Calculated properties

With HSE06 hybrid DFT, we obtain for Be3ZnSeTe3 in Pm a lattice parameter a of 6.925 angstrom, a b lattice parameter of 3.985 angstrom, a c-axis length of 6.942 angstrom, a ρ of 5.096 g/cm3, an average nearest-neighbor distance of 2.377 angstrom and a lattice parameter β (conventional cell) of 109.5 deg.
Calculations on LiRhNiIn in F-43m with DFT (PBEsol) yield a heat of formation of -0.22 eV atom⁻¹.
With optB88-vdW, we obtain for Sr2Ru4Si2AsP in No. 38 (under uniaxial strain of -1% in the [010] direction) a calculated VBM–CBM gap of 0.00 eV.
Calculations on Pt2Sn in No. 139 with r2SCAN meta-GGA yield a density of electronic states g(E) within roughly 0.2 eV on either side of the Fermi level of 0.335 states/eV per atom, an average electron speed at the Fermi level of 10.91 10⁵ m/s, an intraband plasma frequency ωp (isotropic average) of 7.620 eV, an intraband plasma energy for polarisation parallel to the basal plane of 7.052 eV, an intraband plasma frequency ωp (E ∥ c) of 8.643 eV and a ρ0λ averaged over transport directions of 9.680 10⁻¹⁶ Ω m².
Calculations on Rb2HOBr in No. 11 (under uniaxial strain of -1% in the [001] direction) with rMS-RPBEl yield an atomic volume of 30.6 A^3/atom.
Calculations on CoSc3N in No. 221 with DFT-LDA yield a magnetic moment of 0.00 μ_B/atom.
With TM, we obtain for TaRuAl in No. 63 a density of electronic states g(E) within roughly 0.2 eV on either side of the Fermi level of 0.396 states/eV per atom.
Calculations on HfNbTiN3 in P312 with DFT (PBEsol) yield a density of electronic states g(E) within roughly 0.4 eV on either side of the Fermi level of 0.511 states/eV per atom, a G_Hill of 167.8 GPa, an E_Hill of 420.9 GPa, an elastic stiffness constant C11 of 474.8 GPa, an elastic stiffness constant C12 of 148.7 GPa and an elastic stiffness constant C13 of 179.5 GPa.
Calculations on Mg2LaZnP3 in No. 194 with optB86b-vdW yield an effective mass of electrons of 0.46 m₀.
With PET-OMat-S (machine-learned potential), we obtain for HfGe in Pnma a heat of formation of -0.63 eV atom⁻¹.
Calculations on V2MoS5Te in No. 156 with PBEsol+SOC yield a magnetic moment of 0.18 μ_B/atom.
Calculations on 4Hb-TaS2 in P63/mmc (-2.25% biaxial strain in the (11-20) plane, other dimensions held) with HSE03 yield a density of electronic states g(E) within roughly 0.4 eV on either side of the Fermi level of 0.439 states/eV per atom.
Calculations on Rb2TeO3 in No. 150 ((0001)-plane biaxial strain: +1.5%) with HSE06 hybrid DFT yield a calculated VBM–CBM gap of 4.78 eV.
Calculations on Au2CrO2 in No. 164 (+1% (0001) biaxial strain, out-of-plane dimension fixed) with HISS (remark: doubtful: the k-mesh, or the interpolation on it, may be too coarse) yield a magnetic moment of 0.60 μ_B/atom.
With optB88-vdW, we obtain for SrRuTeO6 in No. 149 an atomic volume of 14.4 A^3/atom.
With DFT-LDA, we obtain for Ca2ZrTiO6 in C2/m (remark: doubtful) a hole effective mass (harmonic mean over directions) of 2.155 m₀.